compound & symmetry & case & method & calculated band gap E$_{g}$ [eV] \\
\hline
Ru$_{2}$Ni$_{2}$CaBaGe$_{4}$ & C222, no. 21 & - & HSE06 & 0.0 \\
potassium rhodium oxide KRhO$_{2}$ & R$\bar{3}$m, no. 166 & - & PBEsol & 1.3 \\
CsLiCdSe2 & I-4m2 & on the lattice of CsLiCdS2 & MN15-L & 2.6 \\
InClBr2 & P1 & - & SOGGA11 & 3.6 \\
intermetallic Sr$_{2}$Pt$_{2}$Cd & Immm, no. 71 & - & PBEsol & 0.0 \\
AlGa$_{2}$InN$_{2}$As$_{2}$ & Pm, no. 6 & under 2 GPa pressure & HISS & 0.0 \\
Al$_{5}$As$_{4}$Sb & Imm2, no. 44 & - & HISS & 1.8 \\
intermetallic YHfAu$_{4}$ & P4/mmm, no. 123 & - & r2SCAN & 0.0 \\